compound  space group  case  method  mean E_surf [J/m²]  tensile surface stress averaged over both faces and all in-plane directions [N/m]
UNi4Sn  F-43m  (110) surface, ending in 2 Ni over UNi2Sn and, on the other side, ending in UNi2Sn over 2 Ni  r2SCAN meta-GGA  1.49  2.9
Ag2Mn3V3O12  C2/c, monoclinic  (010)-oriented surface, outermost layer Ag3O2 (out of Ag4O4), subsurface 2 O and, on the other side, outermost layer AgO2 (out of Ag4O4), subsurface 2 O  r2SCAN meta-GGA  0.68  0.8